First-principles data

We ran HSE06-D3(BJ)//r²SCAN+rVV10 on trimethylgallium adsorbed on a full inhibitor layer of (dimethylamino)trimethylsilane (bound by SiMe3(NMe2) + H* → SiC3H9* + C2H7N; 2.8 per nm²), less one molecule per cell, on amorphous SiO2 with 4.1 OH per nm² (1.45 nm² cell) (remark: not checked against measurements; one patch of a glass that a learned potential made; the slab has a lower form) and found that its molecular adsorption energy (negative if bound) is -0.63 eV. We ran RPBE//r²SCAN+rVV10 on the reaction Ru(chd)(CO)2* + H2 → RuH(CO)2(chd·H)* (and then RuC8H10O2 leaves to the gas) on TiN(111), with a full layer of O in the places of the next N, and H on one O in three, carrying the product of Ru(chd)(CO)3 → Ru(chd)(CO)2* + CO (supercell area of 0.93 nm²) (remark: not checked against measurements) and found that its reaction energy (from the separated reactants to the adsorbed products) is -0.60 eV, its reaction energy (from the separated reactants to the separated products) is -0.78 eV and its desorption energy of the gaseous product is -0.18 eV. When bis(cyclopentadienyl)dimethylhafnium adsorbed on a full inhibitor layer of aniline (bound by aniline → C6H6N* + ½ H2; 5.4 per nm²), less one molecule per cell, on Cu(111) (clean surface) (supercell area of 1.48 nm²) is calculated with transition-state theory on optB88-vdW//r²SCAN+rVV10 (remark: not checked against measurements; with estimated vibrations), the log10 of the rate constant of molecular desorption in s⁻¹ (150 °C) is 10.2, the log10 of the rate constant of molecular desorption in s⁻¹ (250 °C) is 11.6 and the log10 of the rate constant of molecular desorption in s⁻¹ (350 °C) is 12.6. When the reaction C3H3N2* + H* → imidazole at a full inhibitor layer of imidazole (bound by imidazole + OH* → C3H3N2* + H2O; 3.3 per nm²) on a-HfO2 (6.7 OH/nm²) (supercell area of 1.19 nm²) is calculated with HSE06-D3(BJ)//r²SCAN+rVV10 (remark: r2SCAN+rVV10 missed its lab check on layers' densities and losses; one patch of a glass that a learned potential made), the activation barrier is 0.19 eV. We ran transition-state theory on rev-vdW-DF2//r²SCAN+rVV10 on HfCl4 adsorbed on a full inhibitor layer of acetone (bound by acetone → C3H5O* + ½ H2; 4.4 per nm²), less one molecule per cell, on Ru(0001) (clean surface) (supercell area of 1.57 nm²) (remark: not checked against measurements; with estimated vibrations) and found that its Arrhenius activation energy of molecular desorption (250 °C) is 1.06 eV, its log10 of the rate constant of molecular desorption in s⁻¹ (150 °C) is 4.9, its log10 of the rate constant of molecular desorption in s⁻¹ (250 °C) is 7.3 and its log10 of the rate constant of molecular desorption in s⁻¹ (350 °C) is 9.0.